* K3Pd4Au11 in P6/mmm: r²SCAN net magnetic moment 0.0 μB per atom
* F6MgYb2 in No. 14: r²SCAN net magnetic moment 0.0 μB per atom
* Na2PbMgO4 in P2/m: r²SCAN net magnetic moment 0.0 μB per atom
* CdNZr3 in No. 221: r²SCAN net magnetic moment 0.0 μB per atom